With HSE, we obtain for rhombohedral Na$_2$LiWO$_3$F$_3$ in No. 146 (remark: doubtful: it includes the strain energy of another functional's geometry) an enthalpy of mixing ΔH$_{mix}$ from the R3 end members Na$_3$WO$_3$F$_3$ and Li$_3$WO$_3$F$_3$ of 7.459 meV atom⁻¹.